Task: estimate the r2SCAN result for Cu₂₄Al₇As [Pm3̄m, No. 221].
Answer: volume per atom 12.2 Å^3/atom

Task: estimate the r2SCAN result for the (10-10) surface of wurtzite MgTe [P63mc] (atoms: as cut).
Answer: depth of the valence band maximum below the vacuum level in semilocal DFT 5.25 eV and EA (semi-local DFT) 2.10 eV

Task: estimate the HSE06 result for Ca₂Ta(PO₄)₃ [Fddd, No. 70].
Answer: calculated band gap 4.80 eV

Q: What does the RPA on formation and cohesion (on r2SCAN's orbitals) give for LiZnSi [P6̄m2, No. 187]?
A: The energy of formation from the elements within the RPA is -0.16 eV per atom and the RPA cohesive energy is 2.49 eV per atom.

Q: What does r2SCAN give for LiZr₂Zn₃ [R3̄m, No. 166]?
A: The average vacancy-set energy is 1.66 eV.

Q: What does PBEsol give for Ta₃Au₄ [I4/mmm, No. 139]?
A: The density is 18.36 g/cc, the energy above the convex hull of competing phases is 20 meV per atom and the N(E_F) is 0.45 per eV per atom.

Task: estimate the r2SCAN result for HfZrGe [P4/mbm, No. 127].
Answer: net magnetic moment μ 0.00 μB/atom

Q: What does HSEsol give for Cs₂SiSe₄ [C2/m, No. 12]?
A: The calculated minimum direct band gap is 2.94 eV, the bandgap calculated with spin–orbit coupling (SOC) is 2.89 eV, the density is 4.14 g/cc and the energy above the convex hull of competing phases is -24 meV per atom.

Q: What does r2SCAN+rVV10 give for a (110) slab of PtRuP₈F₂₄ [Cmm2, No. 35]?
A: The surface energy per unit area is 0.10 J/m2.

Task: estimate the HSE06 result for Sn₅V₆O₂₄ [P1, No. 1].
Answer: calculated minimum direct band gap 3.38 eV and bandgap calculated with spin–orbit coupling (SOC) 3.37 eV

Task: estimate the r2SCAN+U+rVV10 result for NiTcAsO₇ [P3̄, No. 147].
Answer: calculated band gap 3.25 eV

Q: What does HSE06, as a correction to r2SCAN+U+rVV10 give for a (0001) slab of Ni₄TiGeRe₄Te₂O₂₈ [P312, No. 149]?
A: The HSE06 ionization potential is 9.92 eV and the HSE06 electron affinity of the most stable surface is 6.13 eV.

Q: What does r2SCAN+rVV10 give for the (0001) surface of MgWN2 [R3m] (remark: may be polar)?
A: The surface energy per unit area is 2.94 J/m2.

Q: What does r2SCAN give for Ta7Ru16Al9 [Fm-3m]?
A: The heat of formation is -0.81 eV per atom.

Q: What does r2SCAN+rVV10 give for the neutral point defect V_Te in KAcTe₂ [Fd3̄m, No. 227]?
A: The total magnetic moment change ΔM upon vacancy formation is 0.90 Bohr magnetons.

Q: What does r2SCAN give for NaAlO2 [Cm]?
A: The volume per atom is 12.3 Å^3/atom.